Calculated properties

According to PBEsol, intermetallic HfRhCuSn (No. 216) has a lowest optical phonon at the zone centre (negative if imaginary) of 104.2 cm⁻¹. At the HSE06 level, Ca2YS3 (calcium yttrium sulfide) (No. 164) (+1.5% [0001] uniaxial strain) shows a lowest optical phonon at the zone centre (negative if imaginary) of 116.9 cm⁻¹. According to PBEsol, GeSi8C (No. 160) (biaxial ε∥ = +1.5%, (10-10) plane) has a lowest optical phonon at the zone centre (negative if imaginary) of 69.29 cm⁻¹. At the r2SCAN level, intermetallic ZrAuCd2 (No. 123) shows a lowest optical phonon at the zone centre (negative if imaginary) of 62.65 cm⁻¹. At the HSE06 level, ditantalum silicide (No. 164) shows a lowest optical phonon at the zone centre (negative if imaginary) of 116.2 cm⁻¹. At the PET-MAD-S 1.6 (machine-learned potential) level, intermetallic Ti6Cd2Cu (No. 69) shows a lowest optical phonon at the zone centre (negative if imaginary) of 76.58 cm⁻¹. At the PET-OMat-S (machine-learned potential) level, KCoO2 (potassium cobalt oxide) (No. 129) (+2% biaxial strain parallel to (001), zero out-of-plane strain) (remark: not the ground state) shows a lowest optical phonon at the zone centre (negative if imaginary) of 117.6 cm⁻¹. According to rVV10, TiSnS3Se (No. 6) has a lowest optical phonon at the zone centre (negative if imaginary) of -72.75 cm⁻¹. At the SevenNet-0 (machine-learned potential) level, KLaO2 (potassium lanthanum oxide) (No. 194) shows a lowest optical phonon at the zone centre (negative if imaginary) of 33.97 cm⁻¹. According to HSE06, dihafnium silicide (No. 140) has a lowest optical phonon at the zone centre (negative if imaginary) of 101.2 cm⁻¹. According to SevenNet-l3i5 (machine-learned potential), GaSiSb (P-3m1) (on the lattice of GaGeSb) has a lowest optical phonon at the zone centre (negative if imaginary) of 43.37 cm⁻¹. According to HSE06, intermetallic PdCu2 (No. 164) has a lowest optical phonon at the zone centre (negative if imaginary) of 87.97 cm⁻¹.